Simulation summary

Compound  System  Functional  Remark  Dopant formation energy with bixbyite Y2O3 as source and monoclinic ZrO2 as sink [eV per Y]
free-standing (111) slab of polar orthorhombic (Pca21) ZrO2 with 6 cation layers  c-polarized, +P face with 1 extra OH⁻ and −P face with 1 extra H⁺, doped 2 Y for Zr with 1 O vacancy per 46 Å² cell, dopants at the +P surface  r²SCAN on r²SCAN+rVV10 geometries  not checked against measurements; includes a lasting rearrangement of the host  -0.776